crystal & space group & method & calculated bandgap [eV] \\
\hline
Na4TaO4 & I4/m & revPBE & 0.00 \\